First-principles data

Task: estimate the PBEsol result for AgCu3Zn4 in #123 (-1.5% uniaxial strain along [001]).
Answer: mean atomic volume 13.0 Å³/atom